First-principles data

[DFT-r2SCAN] Pt1 V4 in No. 166: formation energy = -0.32 eV per atom
[DFT-HSE06] Ge1 Se1 Sn1 Te1 in No. 160: computed electronic band gap = 0.64 eV
[BEEF-vdW] Co1 Fe1 Mo1 Pt1 in No. 129, 1 + 1 superlattice: total magnetic moment per atom = 1.00 Bohr magnetons per atom
[DFT-r2SCAN] Ag1 Ca2 N1 in No. 63: a-axis lattice constant = 3.577 angstrom, length of lattice vector b = 18.43 angstrom, unit cell dimension c = 4.921 angstrom, mass density = 4.136 g/cc, nearest-neighbor distance averaged over all atoms = 2.510 angstrom, mean interatomic distance between silver and its 2 nearest neighbouring atoms = 2.815 angstrom
[DFT-PBEsol] Fe1 Rh1 Ti2 in No. 225: total magnetic moment per atom = 0.14 Bohr magnetons per atom
[DFT (LDA)] Zr8Cu2AsP in P422, 1 + 1 superlattice: electronic density of states near the Fermi level (within about 0.4 eV) = 0.939 states/eV per atom
[DFT-r2SCAN] Co2 Ir1 Ni2 in No. 83, 1 + 1 superlattice (remark: doubtful: it includes the strain energy of another functional's geometry): formation energy = 0.00 eV per atom
[DFT-PBEsol] La6 Lu1 O2 Y1 in No. 123, 1 + 1 superlattice: V/N = 26.2 Å³ per atom
[DFT (LDA)] K6 O1 S2 in No. 164: strong optical absorption onset E_onset at 10 μm⁻¹ = 2.952 eV, reflectance R at λ = 589 nm = 14.06 %, n at 589 nm = 2.191, extinction coefficient at 589 nm = 0.128, n at 193 nm = 1.204, extinction coefficient at 193 nm = 1.259
[PBEsol+D3(BJ)] SiS2 (silicon disulfide), atomically thin sheet, two layers, turned 180°, S over a deeper S: VBM depth below vacuum = 6.26 eV
[DFT-r2SCAN] ZnO (zinc oxide): second-order elastic constant C44 = 38.07 GPa, Poisson's ratio from the Hill-averaged bulk and shear moduli = 0.372, longitudinal acoustic velocity (polycrystalline average) = 6.002 km s⁻¹, transverse sound velocity vt of the polycrystalline aggregate = 2.709 km s⁻¹, elastic-constant Debye temperature TD = 399.4 K [experiment: C44 42.47 GPa, Poisson's ratio 0.358 (single crystal), longitudinal speed of sound 6.4 km/s (300 K), transverse speed of sound 2.86 km/s (298 K), Debye temperature 416 K]
[PBEsol+SOC] Ag1 Cu2 in No. 63: electronic density of states near the Fermi level (within about 0.4 eV) = 0.305 states/eV per atom
[DFT-HSE06] zircon-type dysprosium vanadate: total magnetic moment per atom = 0.83 Bohr magnetons per atom
[SevenNet-0 (machine-learned potential)] Al1 Co1 Ni1 Ru1 in No. 123, 2 + 2 superlattice: arithmetic mean of the Voigt and Reuss shear moduli = 52.87 GPa, VRH Young's modulus = 145.5 GPa, Poisson's ratio from the Hill-averaged bulk and shear moduli = 0.376, longitudinal acoustic velocity (polycrystalline average) = 5.641 km s⁻¹, transverse sound velocity vt of the polycrystalline aggregate = 2.518 km s⁻¹, elastic-constant Debye temperature TD = 367.1 K
[EAM (force field)] CoCuPtAl2 in Pmn21, 2 + 2 superlattice (remark: doubtful: it relaxed to a cell whose proportions differ from the given one's by over 8%): K0 = 115 GPa
[PET-OMat-S (machine-learned potential)] Al1 Sn2 Y2 in No. 71: formation energy = -0.57 eV per atom
[HSE06+D3(BJ)] Hf2 S2 Se5 Sn2 Te1 in No. 156, 2 + 2 superlattice: computed electronic band gap = 0.00 eV
[SCAN+rVV10] chalcopyrite magnesium silicon arsenide: direction-averaged hole mass mh (harmonic mean) = 0.263 m0
[AM05] Ga2Se2Te in I41md: computed electronic band gap = 1.73 eV
[DFT-PBEsol] Ti2Co4IrPt in P4/mmm, 1 + 1 superlattice: formation energy = -0.48 eV per atom
[DFT-r2SCAN] Ca1 Ge1 Ir1 Pt1 Si1 in No. 25, 1 + 1 superlattice: electronic density of states near the Fermi level (within about 0.4 eV) = 0.340 states/eV per atom
[DFT (LDA)] Zr2Ta2SeSTe6 in P3m1, 1 + 1 superlattice (remark: doubtful: it includes the strain energy of another functional's geometry): formation energy = -0.75 eV per atom
[r2SCAN+rVV10] 1T-vanadium ditelluride: total magnetic moment per atom = 0.42 Bohr magnetons per atom
[SOGGA] Cr2 In1 Mn3 in No. 123: electronic density of states near the Fermi level (within about 0.4 eV) = 1.029 states/eV per atom
[rSCAN] 3R-molybdenum diselenide in No. 160 (remark: doubtful: it includes the strain energy of another functional's geometry): formation energy = -0.75 eV per atom [experiment: MoSe2 (P63/mmc): formation enthalpy -234.4 kJ/mol (298 K, fluorine combustion calorimetry)]
[PET-OMat-S (machine-learned potential)] Ca1 Mg1 Rb2 Sb2 in No. 115: K0 = 19 GPa
[rev-vdW-DF2] NpO2F2 (neptunyl fluoride), atomically thin sheet: maximum local spin moment = 1.089 μ_B
[vdW-DF-cx] rock-salt yttrium nitride in No. 225: longitudinal acoustic velocity (polycrystalline average) = 7.705 km s⁻¹, transverse sound velocity vt of the polycrystalline aggregate = 4.721 km s⁻¹, elastic-constant Debye temperature TD = 637.0 K
[DFT-PBEsol] Ag2 Sb2 Se1 Te1 in No. 14, 2 + 2 superlattice: electronic density of states near the Fermi level (within about 0.4 eV) = 0.137 states/eV per atom
[DFT-PBEsol] As1 Ba4 P1 Sb2 Sn2 in No. 6, 1 + 1 superlattice: V/N = 37.1 Å³ per atom
[DFT-HSE06] Sb3 Te2 in No. 166: computed electronic band gap = 0.00 eV
[DFT-r2SCAN] LaPdAlGa in Amm2, 1 + 1 superlattice: electronic density of states near the Fermi level (within about 0.4 eV) = 0.652 states/eV per atom